Computed values

| compound | symmetry | theory | average of the 8 shortest interatomic distances from the Na site [angstrom] |
|---|---|---|---|
| ordered Rb₀.₇₅Na₀.₂₅I₂ | Cm | PBEsol | 3.557 |